DFT results

a-In–Ga–Zn–O with cation ratio In:Ga:Zn = 10:1:1, O atom (neighbours In at 2.07 Å (which has 5 O), In at 2.18 Å (6 O), In at 2.18 Å (6 O); 1.93 Å from the defect) at an O vacancy (charge +2; the missing O was bonded to 4 In; nearest metals In at 2.1 Å, In at 2.2 Å, In at 2.5 Å, In at 2.7 Å and In at 3.0 Å)
functional: LAK with a full core hole on r2SCAN geometries
remark: such values missed their lab check; a learned potential made the glass; includes a lasting rearrangement of the glass
shift of the onset of the O K-edge absorption (relative to the same atom without the defect): -0.34 eV
shift of the centroid of the O K-edge absorption (relative to the same atom without the defect): 0.00 eV

a-In–Ga–Zn–O with cation ratio In:Ga:Zn = 3:2:1, O atom (of a hydroxyl; neighbours Ga at 2.04 Å (which has 5 O), Zn at 2.19 Å (5 O), In at 2.21 Å (7 O); H at 0.974 Å; 0.97 Å from the defect) at interstitial H (charge +1; as a hydroxyl; nearest metals Zn at 2.3 Å, Ga at 2.4 Å, In at 2.6 Å, Ga at 3.0 Å and In at 3.0 Å)
functional: LAK with a full core hole on r2SCAN geometries
remark: such values missed their lab check; a learned potential made the glass
shift of the onset of the O K-edge absorption (relative to the same atom without the defect): 1.95 eV
shift of the centroid of the O K-edge absorption (relative to the same atom without the defect): 0.93 eV